First-principles data

When CoGeTe [P21/c] is calculated with Boltzmann transport in two models of scattering (r²SCAN's bands fitted to HSE06's, with spin-orbit coupling), the two-signed S(600 K) is 15 uV/K.